DFT results

PbNi2V2O8 (lead nickel vanadium oxide) (R-3, #148) by PBE+U => largest spin moment on one atom 1.770 μB
Mn-Ga-Bi compound Mn6GaBi (P-6m2, #187), +1.6% uniaxial strain along [0001] by DFT (PBE) => lattice constant a 5.395 Å, lattice constant c 4.343 Å, density 9.226 g/cm³, mean distance to the nearest neighbour 2.542 Å, shortest distance from Mn to its first shell of neighbours 2.379 Å, longest distance from Mn to its first shell of neighbours 3.016 Å
TiZr2Se6 (titanium zirconium selenide) (Immm, #71) by DFT (r2SCAN) (remark: doubtful: it includes the strain energy of another functional's geometry) => formation energy -1.1 eV/atom
LaYTa2O8 (P2), +2.4% biaxial strain in the (001) plane by SevenNet-l3i5 (machine-learned potential) => volume 14 Å³/atom
HfVN2 (hafnium vanadium nitride) (P4/mmm, #123) by DFT (PBE) (remark: not the ground state) => formation energy -1.3 eV/atom
In4P2AsSb (P-4m2), -1.5% biaxial strain in the (001) plane by DFT (PBEsol) => volume 28 Å³/atom
Pb4SeSTe2 (P4/mmm, #123) by DFT (r2SCAN) => mean electron effective mass 0.18 m_e
VIr2TaO8 (vanadium iridium tantalum oxide) (Cmm2, #35) by SevenNet-0 (machine-learned potential) => lowest optical phonon at the zone centre (negative if imaginary) 88.79 cm⁻¹